Simulation summary

FeB-type TiSi (space group Pnma), (100) surface, 12.9 Å film | r2SCAN meta-GGA | average nearest-neighbor distance ⟨d_NN⟩ 2.458 Å | slab thickness between the outermost nuclei 11.38 Å | shortest interatomic contact 2.365 Å
L1₁-ordered CuPt(11-20) surface, d_slab = 9.5 Å | DFT (PBEsol) | average nearest-neighbor distance ⟨d_NN⟩ 2.575 Å | slab thickness between the outermost nuclei 7.896 Å | shortest interatomic contact 2.539 Å
Al2Mg(11-20) surface (space group P-3m1, No. 164), d_slab = 7.4 Å | DFT-LDA | average nearest-neighbor distance ⟨d_NN⟩ 2.786 Å | slab thickness between the outermost nuclei 6.117 Å | shortest interatomic contact 2.725 Å
Fe2SbAsS2 (space group Pc), (010) surface, 5.8 Å film | DFT (PBE) (remark: doubtful) | average nearest-neighbor distance ⟨d_NN⟩ 2.255 Å | slab thickness between the outermost nuclei 4.736 Å | shortest interatomic contact 2.137 Å
CsCl-type cesium bromide(110) surface (space group Pm-3m, No. 221), d_slab = 9.0 Å | DFT (PBEsol) | average nearest-neighbor distance ⟨d_NN⟩ 3.643 Å | slab thickness between the outermost nuclei 5.949 Å | shortest interatomic contact 3.631 Å
tungsten dioxide (space group P63/mmc, No. 194), 2D sheet, N = 2 layers | rev-vdW-DF2 | average nearest-neighbor distance ⟨d_NN⟩ 2.051 Å | z_max − z_min of the atomic positions 7.532 Å | average interlayer spacing 5.053 Å
Mn2AlSb (space group P21), (001) surface, 14.8 Å film | DFT (PBE) | average nearest-neighbor distance ⟨d_NN⟩ 2.566 Å | slab thickness between the outermost nuclei 14.23 Å | shortest interatomic contact 2.515 Å
Pt2GeSi, film with its surfaces parallel to the (001) planes, thickness: approx. 11 Å, indexing: ordered cell, substitution: C for outermost Si | DFT (PBEsol) | average nearest-neighbor distance ⟨d_NN⟩ 2.201 Å | z_max − z_min of the atomic positions 8.608 Å | substituent–host NN distance in the slab 1.926 Å
Ga3InSe4 (space group P21/m, No. 11), 2D sheet, number of layers: 1 | r²SCAN+D3(BJ) | average nearest-neighbor distance ⟨d_NN⟩ 2.474 Å | z_max − z_min of the atomic positions 5.040 Å | lattice constant a 3.813 Å | unit-cell parameter b 6.619 Å
delta-dinickel silicide(100) surface, d_slab = 9.8 Å | DFT (PBEsol) | average nearest-neighbor distance ⟨d_NN⟩ 2.289 Å | slab thickness between the outermost nuclei 9.005 Å | shortest interatomic contact 2.251 Å
Mo3TiS6Se2 (space group Cm, No. 8), 2D sheet, number of layers: 1 | PBE+D3(BJ) | average nearest-neighbor distance ⟨d_NN⟩ 2.422 Å | z_max − z_min of the atomic positions 3.270 Å | lattice constant a 6.469 Å | unit-cell parameter b 11.20 Å
CIPSe (space group P-31c, No. 163), 2D sheet, N = 2 layers | PBE+D3(BJ) | average nearest-neighbor distance ⟨d_NN⟩ 2.282 Å | z_max − z_min of the atomic positions 10.09 Å | average interlayer spacing 6.413 Å
Sn4SSe7 (space group Pm, No. 6), 2D sheet, number of layers: 1 | PBE+D3(BJ) | average nearest-neighbor distance ⟨d_NN⟩ 2.690 Å | z_max − z_min of the atomic positions 3.282 Å | lattice constant a 3.815 Å | unit-cell parameter b 13.16 Å
AlYSi(100) surface (space group Cmcm, No. 63), d_slab = 8.0 Å | DFT (PBEsol) | average nearest-neighbor distance ⟨d_NN⟩ 2.689 Å | slab thickness between the outermost nuclei 6.035 Å | shortest interatomic contact 2.601 Å
In3GaSe3S (space group Pm), sheet, 2 layers | r²SCAN+D3(BJ) | average nearest-neighbor distance ⟨d_NN⟩ 2.522 Å | z_max − z_min of the atomic positions 13.49 Å | average interlayer spacing 8.276 Å
AlGa2P2Sb(11-20) surface (space group P3m1, No. 156), d_slab = 6.1 Å | DFT (PBE) | average nearest-neighbor distance ⟨d_NN⟩ 2.422 Å | slab thickness between the outermost nuclei 5.041 Å | shortest interatomic contact 2.345 Å
ZrCsBr3(10-10) surface (space group P63/mmc, No. 194), d_slab = 6.9 Å | DFT (PBEsol) | average nearest-neighbor distance ⟨d_NN⟩ 2.922 Å | slab thickness between the outermost nuclei 4.720 Å | shortest interatomic contact 2.761 Å
alpha-quartz SiO2 (space group P3121), (0001) surface, 9.1 Å film | DFT (PBEsol) | average nearest-neighbor distance ⟨d_NN⟩ 1.595 Å | slab thickness between the outermost nuclei 8.160 Å | shortest interatomic contact 1.525 Å
CuAuSb(010) surface (space group Pmm2, No. 25), d_slab = 6.3 Å | DFT (PBEsol) | average nearest-neighbor distance ⟨d_NN⟩ 2.629 Å | slab thickness between the outermost nuclei 4.593 Å | shortest interatomic contact 2.495 Å
Al3As2Sb(010) surface (space group Imm2, No. 44), d_slab = 12.5 Å | DFT (PBE) | average nearest-neighbor distance ⟨d_NN⟩ 2.509 Å | slab thickness between the outermost nuclei 10.92 Å | shortest interatomic contact 2.474 Å
tantalum nitride, film with its surfaces parallel to the (11-20) planes, t ≈ 7 Å, outermost Ta atoms replaced with W | DFT (PBEsol) | average nearest-neighbor distance ⟨d_NN⟩ 2.123 Å | z_max − z_min of the atomic positions 5.555 Å | substituent–host NN distance in the slab 2.030 Å
ZnHgF4(100) surface (space group Cmmm, No. 65), d_slab = 3.5 Å | DFT-LDA | average nearest-neighbor distance ⟨d_NN⟩ 2.076 Å | slab thickness between the outermost nuclei 2.384 Å | shortest interatomic contact 2.022 Å
RuGe(110) surface (space group Pm-3m, No. 221), d_slab = 17.0 Å | r2SCAN meta-GGA | average nearest-neighbor distance ⟨d_NN⟩ 2.560 Å | slab thickness between the outermost nuclei 15.12 Å | shortest interatomic contact 2.488 Å
Ge2SiN4 (space group P21/m), (010) surface, 6.0 Å film | DFT (PBEsol) | average nearest-neighbor distance ⟨d_NN⟩ 1.726 Å | slab thickness between the outermost nuclei 5.090 Å | shortest interatomic contact 1.627 Å
Al2SeS (space group Pmn21), (100) surface, 3.7 Å film | DFT (PBE) | average nearest-neighbor distance ⟨d_NN⟩ 2.286 Å | slab thickness between the outermost nuclei 2.523 Å | shortest interatomic contact 2.214 Å
AlInNSb(11-20) surface (space group R3m, No. 160), d_slab = 7.9 Å | DFT (PBE) | average nearest-neighbor distance ⟨d_NN⟩ 2.126 Å | slab thickness between the outermost nuclei 7.357 Å | shortest interatomic contact 1.810 Å
hcp nickel(10-10) surface, d_slab = 4.3 Å | DFT (PBE) | average nearest-neighbor distance ⟨d_NN⟩ 2.423 Å | slab thickness between the outermost nuclei 2.500 Å | shortest interatomic contact 2.423 Å
Cs2BrCl(11-20) surface (space group R-3m, No. 166), d_slab = 10.0 Å | DFT (PBEsol) | average nearest-neighbor distance ⟨d_NN⟩ 3.372 Å | slab thickness between the outermost nuclei 7.432 Å | shortest interatomic contact 3.324 Å
Zr3TeS5, 2D sheet | DFT (PBEsol) | average nearest-neighbor distance ⟨d_NN⟩ 2.580 Å | z_max − z_min of the atomic positions 3.325 Å | lattice constant a 6.362 Å | mean interatomic distance between tellurium and its 3 nearest neighbouring atoms 2.900 Å | mean interatomic distance between sulfur and its 3 nearest neighbouring atoms 2.544 Å
Pb2STe(11-20) surface (space group R-3m, No. 166), d_slab = 6.5 Å | DFT (PBEsol) | average nearest-neighbor distance ⟨d_NN⟩ 2.936 Å | slab thickness between the outermost nuclei 4.601 Å | shortest interatomic contact 2.858 Å
iridium oxide(100) surface (space group P42/mnm, No. 136), d_slab = 6.8 Å | DFT (PBE) | average nearest-neighbor distance ⟨d_NN⟩ 1.970 Å | slab thickness between the outermost nuclei 6.591 Å | shortest interatomic contact 1.966 Å
Al6P2As3Sb(010) surface (space group Cm, No. 8), d_slab = 6.1 Å | r2SCAN meta-GGA | average nearest-neighbor distance ⟨d_NN⟩ 2.381 Å | slab thickness between the outermost nuclei 4.508 Å | shortest interatomic contact 2.299 Å